{"formula": "WN", "sg": "Pm-3m", "case": "Cl bound to the W vacancy, Cl adjacent to 3 W and 7 N, with off-site displacement of host N", "xc": "r2SCAN", "minimum Cl-W distance [Å]": 2.32, "minimum Cl-N distance [Å]": 2.75, "Cl–vacancy distance (vacancy on the nearest ideal N site) [Å]": 0.29, "distance from Cl to the nearest W vacancy [Å]": 1.8}